Computed values

According to DD-r²SCAN, B on the Be site (B_Be) in alpha-beryllium oxide (μ_tot(q = -2) = 1 μB, μ_tot(q = -3) = 0 μB, q = -2 in a metastable atomic configuration) (remark: one charge is never the lowest (negative U); such values missed their lab check) has a vertical photoionisation energy for electron release from charge state -3 of 5.05 eV and a vertical emission energy for radiative capture of a hole by the defect in charge state -3 of 6.67 eV. At the DFT-HSE06 level, Y on the Zr site (Y_Zr) in HfZrO4 (HZO) [#7] (M_tot = 1 μ_B at q = 0, M_tot = 0 μ_B at q = -1) (remark: the same atoms are lower as another defect; the host also self-traps holes; such energies were too low in their lab check) shows a vertical optical ionization energy, hole to the valence band, initial charge state 0 of 1.93 eV. At the DD-r²SCAN level, Se on the O site (Se_O) in bixbyite indium oxide (μ_tot(q = +3) = 1 μB, μ_tot(q = +2) = 0 μB, q = +3 in a metastable atomic configuration) (remark: it has rearranged away from the named sites; one charge is never the lowest (negative U); the host also self-traps holes; such values missed their lab check) shows a vertical optical ionization energy, hole to the valence band, initial charge state +3 of 1.39 eV. According to DFT-r2SCAN, Bi on Si's site next to Bi on Si's site in diamond cubic Si [Fd-3m] (net spin 1 μB at charge +1 and 0 μB at charge 0) (remark: one charge is never the lowest (negative U); it has rearranged away from the named sites; the pair isn't bound at some charges; such energies were too low in their lab check) has a vertical photoionisation energy for electron release from charge state 0 of 0.49 eV and a vertical emission energy for radiative capture of a hole by the defect in charge state 0 of 0.29 eV. At the DD-r²SCAN level, Sn on Y's site in cubic Y2O3 [Ia-3] (on the Y site with 6 O neighbours at a mean 2.28 Å, net spin 0 μB at charge -1 and 1 μB at charge -2) (remark: one charge is never the lowest (negative U); such values missed their lab check) shows a vertical photoionisation energy for electron release from charge state -2 of 2.31 eV. According to DD-r²SCAN, Re on the Ga site (Re_Ga) in beta-gallium oxide [#12] (gallium site having 6 oxygen neighbours, mean distance 2.00 Å, excess of spin-up over spin-down worth 0 μB at charge +4 and 1 μB at charge +3, charge +4 relaxed to a metastable form) (remark: the host also self-traps holes; such values missed their lab check) has a vertical optical ionization energy, hole to the valence band, initial charge state +4 of 2.15 eV. At the HISS level, interstitial O (O_i) in periclase (magnesium oxide) (M_tot = 1 μ_B at q = -1, M_tot = 0 μ_B at q = -2) (remark: one charge is never the lowest (negative U); such values missed their lab check) shows a vertical photoionisation energy for electron release from charge state -2 of 5.13 eV and a vertical emission energy for radiative capture of a hole by the defect in charge state -2 of 2.68 eV. At the HISS level, Tc on Ti's site in rutile TiO2 [P42/mnm] (net spin 3 μB at charge -2 and 4 μB at charge -3) (remark: a lower electronic state was found; depends on the cell's size; such values missed their lab check) shows a vertical photoionisation energy for electron release from charge state -3 of 1.95 eV. At the HISS level, Mo on Al's site in α-Al2O3 [R-3c] (net spin 1 μB at charge -2 and 0 μB at charge -3) (remark: such values missed their lab check) shows a vertical photoionisation energy for electron release from charge state -3 of 1.80 eV and a vertical emission energy for radiative capture of a hole by the defect in charge state -3 of 7.64 eV. At the DFT-HSE06 level, O on the N site adjacent to the H interstitial (O_N–H_i) in wurtzite gallium nitride [#186] (μ_tot(q = +2) = 0 μB, μ_tot(q = +1) = 1 μB, q = +2 in a metastable atomic configuration) (remark: one charge is never the lowest (negative U); the pair isn't bound at some charges; such energies were too low in their lab check) shows a vertical photoionisation energy for electron release from charge state +1 of 1.44 eV and a vertical emission energy for radiative capture of a hole by the defect in charge state +1 of 1.78 eV. According to DD-r²SCAN, W on Hf's site in HfO2 [Pca21] (net spin 2 μB at charge -2 and 1 μB at charge -3) (remark: one charge is never the lowest (negative U); such values missed their lab check) has a vertical photoionisation energy for electron release from charge state -3 of 2.55 eV and a vertical emission energy for radiative capture of a hole by the defect in charge state -3 of 4.32 eV. According to DFT-HSE06, S on O's site next to interstitial Li in alpha-quartz SiO2 [P3221] (net spin 0 μB at charge +1 and 1 μB at charge 0) (remark: a lower electronic state was found; one charge is never the lowest (negative U); the pair isn't bound at some charges; such energies were too low in their lab check) has a vertical photoionisation energy for electron release from charge state 0 of 5.67 eV and a vertical emission energy for radiative capture of a hole by the defect in charge state 0 of 2.16 eV.